Calculated properties

When AlSeCl in Pnnm (gap: G0W0, wavelength: 589, thickness: 500) is calculated with r2SCAN+rVV10 with independent particles and G0W0's gap, where absorption reaches 1 per μm (remark: by direct transitions alone, 0.33 eV above the indirect gap), the optical absorption edge taken at α = 1 μm⁻¹ is 6.14 eV.
When Cu₃PSeS₃ in No. 31 (gap: HSE06, wavelength: 589, thickness: 500) is calculated with r2SCAN+rVV10 with independent particles and HSE06's gap, where absorption reaches 1 per μm (remark: by direct transitions alone, 0.21 eV above the indirect gap), the optical absorption edge taken at α = 1 μm⁻¹ is 2.10 eV.
When thallium bismuth selenide in No. 166 (gap: HSE06, wavelength: 589, thickness: 500) is calculated with r2SCAN+rVV10 with independent particles and HSE06's gap, where absorption reaches 1 per μm, the optical absorption edge taken at α = 1 μm⁻¹ is 0.99 eV.
When Fe₃VO₆ in No. 146 (gap: HSE06, wavelength: 589, thickness: 500) is calculated with r2SCAN+U with independent particles and HSE06's gap, where absorption reaches 1 per μm (remark: by direct transitions alone, 0.07 eV above the indirect gap), the optical absorption edge taken at α = 1 μm⁻¹ is 2.13 eV.